Calculated properties

[DFT-r2SCAN] AlAsO4 (space group C2221): calculated band gap = 4.97 eV
[DFT-r2SCAN] LuThMn18Co20 (space group I4/m): volume = 12.2 Å³ per atom